Task: estimate the binary-encounter-Bethe (BEB) theory on G0W0 levels//ωB97X-D3(BJ) result for gaseous HfCl4(OMe2) (name: tetrachloro(dimethyl ether)hafnium) (remark: not checked against measurements).
Answer: electron-impact ionization rate coefficient (Maxwellian electrons, kT = 2 eV) 4.3e-16 m³/s, electron-impact ionization rate coefficient (Maxwellian electrons, kT = 3 eV) 4.3e-15 m³/s, electron-impact ionization rate coefficient (Maxwellian electrons, kT = 5 eV) 3.2e-14 m³/s and electron-impact ionization rate coefficient (Maxwellian electrons, kT = 10 eV) 1.7e-13 m³/s